{"compound": "ordered GaTe0.375Se0.625", "space_group": "P3m1", "method": "rev-vdW-DF2", "computed bandgap [eV]": 0.3}